lithium hexafluorogermanate (space group P321) was studied in hybrid DFT (HSE06), where its average electron effective mass equals 0.78 m_e.
InSc4YN6 (space group P3m1) was studied in rMS-RPBEl (remark: doubtful: it includes the strain energy of another functional's geometry), where its formation energy per atom equals -1.37 eV atom⁻¹.
Within DFT (r2SCAN), Al2Ga3PSb4 (space group R3m) is found to have a cell parameter a of 4.263 Å, a length of lattice vector c of 52.25 Å, a ρ_calc of 4.733 g/cc, a mean NN distance of 2.570 Å, a shortest Al–neighbor distance in the first coordination shell of 2.633 Å and a largest Al–ligand distance in the first coordination shell of 2.673 Å.
Within DFT (r2SCAN), Al4Co2TaTi (space group Pmm2) ((010) biaxial strain, ε = +1.5%) is found to have a largest Al–ligand distance in the first coordination shell of 3.010 Å and a relative change in the (010) interplanar spacing of -1.174 %.